Simulation summary

| Compound | Space group | Case | Method | Result | experiment |
|---|---|---|---|---|---|
| ZnMgCaAs2 | P21/m | non-spin-polarized | r2SCAN | mass density 4.22 g cm⁻³; E_coh 3.16 eV atom⁻¹ | - |
| sodium iodate | Pnma | - | r2SCAN | mass density 4.45 g cm⁻³; energy above the lowest-energy combination of other phases -95 meV per atom; E_coh 3.13 eV atom⁻¹ | density 4.3 g/cm³ |
| Fe6GeSi | P4/mmm | - | OFR2 | mass density 8.27 g cm⁻³; density of states at the Fermi energy 0.67 per eV per atom | - |
| Pb4Zr3TiO12 | I4mm | - | r2SCANh | mass density 7.90 g cm⁻³; energy above the lowest-energy combination of other phases 45 meV per atom | - |